Computed values

- ScBiFe2O6 in Amm2, Va_O⁰ defect (next to 1 Fe), 30-atom host supercell: TASK (remark: not the ground state) net spin moment of the cell 28 μB, largest spin moment on one atom 4.134 μB
- hexagonal Gd2O3 in P-3m1, Se_O defect (4-fold site), substituted fraction x = 1/18: DFT-PBEsol net spin moment of the cell 84 μB, largest spin moment on one atom 6.864 μB
- MgAl2GeN4 in I-42m, Va_Al⁰ defect, 40-atom host supercell: BLYP+D3(BJ) net spin moment of the cell 3 μB, largest spin moment on one atom 0.627 μB
- I in C2, Se_I defect (site 3 of 4), substituted fraction x = 1/24: rVV10 net spin moment of the cell 1 μB, largest spin moment on one atom 0.381 μB
- ZnVF5 in C2/c, Va_F⁰ defect (site 2 of 3), 28-atom host supercell: r²SCAN+rVV10 net spin moment of the cell 9 μB, largest spin moment on one atom 2.164 μB
- orthorhombic InVO4, Na_In defect, substituted fraction x = 1/6: r²SCAN+rVV10 net spin moment of the cell 2 μB, largest spin moment on one atom 0.462 μB
- ZnMn3O7 in R-3, Li substituting for Zn, 1 in 4: GAM (remark: not the ground state) net spin moment of the cell 35 μB, largest spin moment on one atom 3.059 μB
- AlTiTaO6 in P42nm, Ta_Al⁰ defect, 36-atom host supercell: TM net spin moment of the cell 0.000 μB, largest spin moment on one atom 0.001 μB
- SiP2, Ge_P defect (site 2 of 4) in a sheet, substituted fraction x = 1/32: DFT-r2SCAN net spin moment of the cell 1 μB, largest spin moment on one atom 0.221 μB
- InAl4P4Sb in R3m, Va_P⁰ defect (site 4 of 4), 40-atom host supercell: r²SCANh (remark: doubtful) net spin moment of the cell 0.500 μB, largest spin moment on one atom 0.063 μB
- Pb3TiO5 in P21, Li_Pb defect (site 2 of 3), substituted fraction x = 1/12: DFT-PBEsol net spin moment of the cell 0.999 μB
- Zn3SSe2 in P31m, Fe_Zn defect (next to 4 Se), substituted fraction x = 1/18: DFT-r2SCAN net spin moment of the cell 4.001 μB, largest spin moment on one atom 3.417 μB
- cubic ZnO2, Fe_Zn defect, 12.5% Fe-doped: DFT-r2SCAN net spin moment of the cell 4 μB, largest spin moment on one atom 3.592 μB
- TiVO4 in P21/m, Br_O defect (site 4 of 4), substituted fraction x = 1/16: DFT-r2SCAN net spin moment of the cell 5 μB, largest spin moment on one atom 1.453 μB
- K2LiCrF6 in Fm-3m, Ti substituting for Cr, 1 in 4: DFT-PBEsol net spin moment of the cell 9.999 μB, largest spin moment on one atom 2.814 μB
- FeB4O7 in Cmcm, Al substituting for B (site 2 of 2), 1 in 16: r²SCAN+rVV10 net spin moment of the cell 16 μB, largest spin moment on one atom 3.534 μB
- Li2PbSnS2Se2 in C2, P substituting for S, 1 in 8: DFT-PBEsol net spin moment of the cell 1 μB, largest spin moment on one atom 0.335 μB
- chalcopyrite CuInTe2, Mn_In defect, 10% Mn-doped: DFT-r2SCAN (remark: doubtful: the moment doesn't fit the electron count, so bands are partly filled on this k-mesh) net spin moment of the cell 4.612 μB, largest spin moment on one atom 4.441 μB
- NaBaBO3 in C2/m, neutral Ba vacancy, 48-atom cell: rMS-RPBEl net spin moment of the cell 2 μB, largest spin moment on one atom 0.174 μB
- L12 TaRh3, Cr_Ta defect, substituted fraction x = 1/8: DFT-r2SCAN (remark: doubtful: the run may have ended in a false, metastable or unconverged electronic or spin state) net spin moment of the cell 0.001 μB, largest spin moment on one atom 0.003 μB
- FrYO2 in P63/mmc, N_O defect, substituted fraction x = 1/16: DFT-r2SCAN net spin moment of the cell 1 μB
- Al3P2Sb in Imm2, neutral P vacancy, 54-atom cell: DFT-r2SCAN (remark: doubtful) net spin moment of the cell 0.250 μB, largest spin moment on one atom 0.036 μB
- thortveitite-type Sc2Ge2O7 in C2/m, Nb substituting for Ge, 1 in 6: DFT-r2SCAN net spin moment of the cell 1 μB, largest spin moment on one atom 0.420 μB
- Pb4AsI5 in P-1, Va_Pb⁰ defect (next to 1 As and 5 I), 30-atom host supercell: DFT-HSE06 (remark: doubtful) net spin moment of the cell 0.500 μB, largest spin moment on one atom 0.245 μB